Computed values

With r2SCAN+rVV10, we obtain for a freestanding ZrO$_{2}$ membrane with (-111) faces and 5 cation layers, derived from the monoclinic P21/c polymorph (O adatoms bound as peroxide, 1 per 44 Å² on each surface) (remark: not checked against measurements) a mean cation q$_{Bader}$ (cation layer 1 from the surface, two-face average) of 2.64 e, a mean cation q$_{Bader}$ (cation layer 2 from the surface, two-face average) of 2.68 e and a mean cation q$_{Bader}$ (cation layer 3 from the surface, two-face average) of 2.67 e.
Calculations on a freestanding Hf$_{0.5}$Zr$_{0.5}$O$_{2}$ membrane with (-111) faces and 3 cation layers, derived from the monoclinic P21/c polymorph (clean slab, Hf planes alternating with Zr planes, in-plane lattice optimized, areas referred to the as-cut slab) with r2SCAN+rVV10 (remark: not checked against measurements) yield a mean cation q$_{Bader}$ (cation layer 1 from the surface, two-face average) of 2.63 e and a mean cation q$_{Bader}$ (cation layer 2 from the surface, two-face average) of 2.66 e.
Calculations on a t-HfO$_{2}$ (001) slab in vacuum (P42/nmc, 6 cation layers) ((a, b, c) = (3.6, 3.6, 5.2) Å for indexing, bare slab in a (1 × 2) simulation cell) with r2SCAN+rVV10 (remark: not checked against measurements; it may have no barrier to the lower form; only metastable) yield a mean cation q$_{Bader}$ (cation layer 1 from the surface, two-face average) of 2.59 e, a mean cation q$_{Bader}$ (cation layer 2 from the surface, two-face average) of 2.65 e and a mean cation q$_{Bader}$ (cation layer 3 from the surface, two-face average) of 2.66 e.